[DFT (PBEsol)] Nb₃AsP₂ (space group Cm): volume = 16.1 Å³ per atom
[vdW-DF] RhCo (space group P-6m2), biaxial ε_∥ = -1.2%, (10-10) plane: net moment = 1.27 μB per atom
[Stillinger-Weber (force field)] ordered ZnS₀.₅Se₀.₅ (space group P-4m2): shear modulus (Hill average) = 35.23 GPa, Young's modulus (Hill average) = 92.76 GPa, elastic constant C11 = 122.0 GPa, elastic constant C12 = 55.14 GPa, elastic constant C13 = 69.57 GPa, elastic constant C33 = 127.8 GPa
[r2SCAN meta-GGA] ordered PtGe₀.₂₅Si₀.₇₅ (space group Pmc2₁), [010] axis strained uniaxially by -2%: longest distance from Ge to its first shell of neighbours = 2.946 Å, mean transverse strain = 0.706 %